{"compound": "CaYPt2", "space_group": "P4/mmm", "system": "(110) surface, 12.2 Å film", "method": "PET-OMat-S (machine-learned potential)", "surface energy per unit area [J m-2]": 0.87}
{"compound": "wolframite-type NiMoO4", "space_group": "P2/c", "system": "(001) surface, 4.9 Å film", "method": "DFT-PBEsol", "remark": "not the ground state", "surface energy per unit area [J m-2]": 0.96}
{"compound": "YAgAl", "space_group": "P-62m", "system": "(10-10) surface, 6.2 Å film", "method": "r²SCAN+SOC", "remark": "doubtful: it includes the strain energy of another functional's geometry", "surface energy per unit area [J m-2]": 1.39}
{"compound": "InGa2PSb2 (010)", "space_group": "Cm, no. 8", "system": "thickness t = 8.5 Å", "method": "SCAN+rVV10", "remark": "doubtful: it includes the strain energy of another functional's geometry", "surface energy per unit area [J m-2]": 0.60}
{"compound": "TaNbSn (110)", "space_group": "I4mm, no. 107", "system": "thickness t = 12.4 Å", "method": "DFT-HSE06", "remark": "doubtful: it includes the strain energy of another functional's geometry", "surface energy per unit area [J m-2]": 1.79}
{"compound": "NiCu5Al6 (010)", "space_group": "Cmmm, no. 65", "system": "thickness t = 18.5 Å", "method": "DFT-HSE06", "remark": "doubtful: it includes the strain energy of another functional's geometry", "surface energy per unit area [J m-2]": 0.77}
{"compound": "Hf2Ir (100)", "space_group": "I4/mmm, no. 139", "system": "thickness t = 8.1 Å", "method": "PET-OMAD-S (machine-learned potential)", "surface energy per unit area [J m-2]": 2.45}
{"compound": "Ti5VGa6 (001)", "space_group": "Immm, no. 71", "system": "thickness t = 11.7 Å", "method": "DFT-HSE06", "remark": "doubtful: it includes the strain energy of another functional's geometry", "surface energy per unit area [J m-2]": 1.61}
{"compound": "W2Co3Pt4 (110)", "space_group": "C2/m, no. 12", "system": "thickness t = 10.3 Å", "method": "DFT-HSE06", "remark": "doubtful: it includes the strain energy of another functional's geometry", "surface energy per unit area [J m-2]": 2.68}
{"compound": "Mg2AgAlS4 (100)", "space_group": "I-42m, no. 121", "system": "thickness t = 8.5 Å", "method": "DFT-r2SCAN", "surface energy per unit area [J m-2]": 0.96}
{"compound": "Sr2CdO3 (10-10)", "space_group": "P-3m1, no. 164", "system": "thickness t = 6.1 Å", "method": "MACE-MPA-0 (machine-learned potential)", "remark": "doubtful: the cells may differ in a second way, such as a distortion that only some of them made, so their differences needn't come from the stated change", "surface energy per unit area [J m-2]": 1.04}
{"compound": "BeHg2Te3 (100)", "space_group": "Cmc2_1, no. 36", "system": "thickness t = 6.5 Å", "method": "DFT-HSE06", "surface energy per unit area [J m-2]": 0.14}
{"compound": "W3Ag (010)", "space_group": "Immm, no. 71", "system": "thickness t = 8.8 Å", "method": "EAM (force field)", "surface energy per unit area [J m-2]": 1.80}
{"compound": "ordered In0.5Al0.5As (11-20)", "space_group": "P3m1, no. 156", "system": "thickness t = 12.4 Å", "method": "DFT-HSE06", "surface energy per unit area [J m-2]": 0.54}
{"compound": "WCoNi2 (100)", "space_group": "I4/mmm, no. 139", "system": "thickness t = 7.0 Å", "method": "EAM (force field)", "surface energy per unit area [J m-2]": 2.12}
{"compound": "SnGeTe2", "space_group": "Fdd2", "system": "(100) surface, 6.5 Å film", "method": "DFT (LDA)", "remark": "doubtful: it includes the strain energy of another functional's geometry", "surface energy per unit area [J m-2]": 0.53}
{"compound": "ordered In0.6Ga0.4As0.2Sb0.8 (100)", "space_group": "Imm2, no. 44", "system": "thickness t = 8.9 Å", "method": "BEEF-vdW", "remark": "doubtful: it includes the strain energy of another functional's geometry", "surface energy per unit area [J m-2]": 0.42}
{"compound": "Mn3Co5Ni2 (110)", "space_group": "P4/mmm, no. 123", "system": "thickness t = 5.2 Å", "method": "MEAM (force field)", "remark": "not the ground state", "surface energy per unit area [J m-2]": 1.93}
{"compound": "LaNi2GeN (100)", "space_group": "Cmcm, no. 63", "system": "thickness t = 5.5 Å", "method": "SG4", "remark": "doubtful: it includes the strain energy of another functional's geometry", "surface energy per unit area [J m-2]": 1.81}
{"compound": "Sc3RhAl3Si2 (10-10)", "space_group": "P-62m, no. 189", "system": "thickness t = 11.4 Å", "method": "SevenNet-l3i5 (machine-learned potential)", "surface energy per unit area [J m-2]": 1.43}
{"compound": "Ba4AuAg2", "space_group": "C2/m", "system": "(110) surface, 13.8 Å film", "method": "DFT-HSE06", "remark": "doubtful: it includes the strain energy of another functional's geometry", "surface energy per unit area [J m-2]": 0.45}
{"compound": "LiSrAs", "space_group": "Pnma", "system": "(010) surface, 6.7 Å film", "method": "DFT-PBEsol", "surface energy per unit area [J m-2]": 0.77}
{"compound": "InGa3AlP5", "space_group": "Cm", "system": "(010) surface, 7.8 Å film", "method": "DFT (LDA)", "remark": "doubtful: it includes the strain energy of another functional's geometry", "surface energy per unit area [J m-2]": 0.94}
{"compound": "IrSbP (001)", "space_group": "P2_1/c, no. 14", "system": "thickness t = 11.5 Å", "method": "DFT-PBEsol", "surface energy per unit area [J m-2]": 1.42}